OsKF8 in P4/nmm, recoil-free γ-ray resonance absorption by osmium-189
functional: r²SCAN
e²qQ for Os: -13.79 mm/s
Vzz at the Os nucleus: -19.4 ×10²¹ V/m²
η of the EFG at Os: 0.00

pyrite-type osmium disulfide in Pa-3, recoil-free γ-ray resonance absorption by osmium-189
functional: r²SCAN
e²qQ for Os: -5.57 mm/s
Vzz at the Os nucleus: -7.82 ×10²¹ V/m²
η of the EFG at Os: 0.00

Eu3Os2O10 in C2/m, 189Os Mössbauer spectrum
functional: r²SCAN
e²qQ for Os: 19.95 mm/s
Vzz at the Os nucleus: 28.0 ×10²¹ V/m²
η of the EFG at Os: 0.19

β-pyrochlore Os2KO6, recoil-free γ-ray resonance absorption by osmium-189
functional: r²SCAN
e²qQ for Os: -5.22 mm/s
Vzz at the Os nucleus: -7.34 ×10²¹ V/m²
η of the EFG at Os: 0.28

OsCrRbO6 in P312, recoil-free γ-ray resonance absorption by osmium-189
functional: r²SCAN
e²qQ for Os: 6.30 mm/s
Vzz at the Os nucleus: 8.84 ×10²¹ V/m²
η of the EFG at Os: 0.32

lithium osmate in R-3c, recoil-free γ-ray resonance absorption by osmium-189
functional: r²SCAN
e²qQ for Os: 2.13 mm/s
Vzz at the Os nucleus: 2.99 ×10²¹ V/m²
η of the EFG at Os: 0.00

V2Os2Al in I4/mmm, 189Os Mössbauer spectrum
functional: r²SCAN
e²qQ for Os: -2.77 mm/s
Vzz at the Os nucleus: -3.90 ×10²¹ V/m²
η of the EFG at Os: 0.00

Na3Ni2OsO6 in C2/m, 189Os Mössbauer spectrum
functional: r²SCAN
e²qQ for Os: 5.13 mm/s
Vzz at the Os nucleus: 7.21 ×10²¹ V/m²
η of the EFG at Os: 0.21

C10H16Cl3N5Os in C2/c, 189Os Mössbauer spectrum
functional: r2SCAN+rVV10
e²qQ for Os: 20.72 mm/s
Vzz at the Os nucleus: 29.1 ×10²¹ V/m²
η of the EFG at Os: 0.93

K5OsO6 in C2/m, 189Os Mössbauer spectrum
functional: r²SCAN
e²qQ for Os: 13.11 mm/s
Vzz at the Os nucleus: 18.4 ×10²¹ V/m²
η of the EFG at Os: 0.03

OsCuF6 in P-1, recoil-free γ-ray resonance absorption by osmium-189
functional: r²SCAN
e²qQ for Os: 11.57 mm/s
Vzz at the Os nucleus: 16.2 ×10²¹ V/m²
η of the EFG at Os: 0.11

OsHoB2 in Pnma, recoil-free γ-ray resonance absorption by osmium-189
functional: r²SCAN
e²qQ for Os: 11.84 mm/s
Vzz at the Os nucleus: 16.6 ×10²¹ V/m²
η of the EFG at Os: 0.72

K2Na3OsO6 in C2/m, 189Os Mössbauer spectrum
functional: r²SCAN
e²qQ for Os: 10.92 mm/s
Vzz at the Os nucleus: 15.3 ×10²¹ V/m²
η of the EFG at Os: 0.42

CaBeOsO5 in C2/c, 189Os Mössbauer spectrum
functional: r²SCAN
e²qQ for Os: 7.60 mm/s
Vzz at the Os nucleus: 10.7 ×10²¹ V/m²
η of the EFG at Os: 0.85

OsCrPbO6 in P312, recoil-free γ-ray resonance absorption by osmium-189
functional: r²SCAN
e²qQ for Os: -11.35 mm/s
Vzz at the Os nucleus: -15.9 ×10²¹ V/m²
η of the EFG at Os: 0.00

potassium hexafluoroosmate(V) in R-3, recoil-free γ-ray resonance absorption by osmium-189
functional: r²SCAN
e²qQ for Os: -2.34 mm/s
Vzz at the Os nucleus: -3.29 ×10²¹ V/m²
η of the EFG at Os: 0.00